Calculated properties

formula & system & functional & remark & E_vac − E_CBM [eV] \\
\hline
S6Sn2Ti & atomically thin sheet & revTPSS & - & 5.83 \\
germanium selenide (GeSe) & atomically thin sheet, +4.8% uniaxial strain along the shortest lattice vector, other dimensions fixed & LDA & - & 4.00 \\
AsSSbTe2 & atomically thin sheet, strained +3% along both in-plane axes & HSE06@PBE & doubtful & 4.95 \\
MgAl2H8 & sheet, +0.5% biaxial strain in its plane & r²SCAN & - & 2.83 \\
OSe2Y2 & atomically thin sheet & GGA-PBE & - & 4.57 \\
BiS3Sb & atomically thin sheet, +0.75% in-plane uniaxial strain perpendicular to the shortest lattice vector & r²SCAN & doubtful & 5.19 \\
GeSb2S2Te2 & sheet & LDA & doubtful & 4.91 \\
ordered MoTe1.5S0.5 & atomically thin sheet & HSE06 & doubtful & 3.95 \\
ordered W0.5Mo0.5Se2 & atomically thin sheet, strained +3% along both in-plane axes & r²SCAN & - & 4.33 \\
ordered In0.5Ga0.5Se & atomically thin sheet & LDA & - & 4.35 \\
GeYSbSe4 & sheet & GGA-PBEsol & - & 4.65 \\
CrIO & atomically thin sheet & GGA-PBEsol & not the ground state & 4.38 \\